Calculated properties

According to r²SCAN, Ca1 H6 Ir1 Na1 [F-43m, No. 216] has a B/G ratio of 1.45, a P-wave velocity V_P of 4.38 km s⁻¹, a transverse wave speed c_T of 2.63 km s⁻¹, an average sound velocity of 2.90 km s⁻¹, a θ_Debye of 398 K and a minimum lattice thermal conductivity of 1.1 W/mK.